DFT results

With r2SCAN+U, we obtain for UCsCl5 (C2/c) a magnitude of m_s(U) with SOC of 1.73 μ_B.

Calculations on PbMoB2O6 (R-3) with r2SCAN+U yield a magnitude of m_s(Mo) with SOC of 1.17 μ_B and a net spin magnetic moment including spin–orbit interaction of 1.99 μB per formula unit.

With r2SCAN+U, we obtain for K2PuW3O12 (R-3m) a magnitude of m_s(Pu) with SOC of 3.35 μ_B.

With DFT-r2SCAN, we obtain for Am2NaK3O6 (C2/c) a magnitude of m_s(Am) with SOC of 4.47 μ_B and a net spin magnetic moment including spin–orbit interaction of 9.68 μB per formula unit.